the aqueous reaction H₃PO₄ + Zr(OH)₃(OZrF₂(OH)) → ZrF₂(OH)(OP(O)(OH)₂) + Zr(OH)₄ (un-ionized molecules at 1 M in pure water, without explicit solvation) was studied in ωB97M-V/C-PCM//B3LYP-D4 (remark: checked against only a few measurements), where its Gibbs energy of reaction at 25 °C equals -8.1 kJ/mol.

the aqueous reaction HCl + Sn(OH)3(OSnF(OH)2) → SnFCl(OH)2 + Sn(OH)4 (undissociated molecules at 1 mol/L in pure water, no explicit solvent) was studied in LC-ωPBE-D3(BJ)/SMD//B3LYP-D4 (remark: checked against only a few measurements), where its Gibbs energy of reaction at 25 °C equals -56.6 kJ/mol.